Computed values

| Formula | Symmetry | Case | Functional | Remark | Surface energy σ [J/m^2] |
|---|---|---|---|---|---|
| Co1 Rh1 | I41/amd | (101) facet, 13.0 Å film | HSE06 | doubtful: it includes the strain energy of another functional's geometry | 1.9 |
| B2 C1 Rh2 Tb1 | I4/mmm | (100) facet, 3.8 Å film | PET-OMat-S (machine-learned potential) | - | 1.7 |
| P1 Pt1 Ru1 | F-43m | (110) facet, 15.7 Å film | r²SCAN+SOC | - | 1.8 |
| CoCu3Al5 | I-4m2 | (100) surface, 6.0 Å film | EAM (force field) | - | 0.7 |
| Se3 Si1 Y4 | I4/mmm | (100) facet, 11.4 Å film | HSE06 | doubtful: it includes the strain energy of another functional's geometry | 0.6 |
| Co4 Mn1 | I4/m | (110) facet, 11.6 Å film | PBEsol | doubtful | 3.3 |
| CrIr5 | P-62m | (10-10) surface, 12.2 Å film | r2SCAN | doubtful: it includes the strain energy of another functional's geometry | 3.4 |
| In1 La1 Pd1 Pt1 | P-6m2 | (11-20) facet, 11.5 Å film | r²SCAN+SOC | doubtful: it includes the strain energy of another functional's geometry | 1.1 |
| Sb1 Sc2 Te1 | R3m | (11-20) facet, 6.0 Å film | r2SCAN | - | 0.8 |
| Ca1 Cu2 Ga4 Y1 | Amm2 | (110) facet, 3.6 Å film | SevenNet-l3i5 (machine-learned potential) | - | 0.9 |
| Mo6 Nb1 | R-3m | (10-11) facet, 7.6 Å film | r2SCAN | - | 3.3 |
| TiRhAs | P-62m | (10-10) surface, 5.6 Å film | PBEsol | - | 2.1 |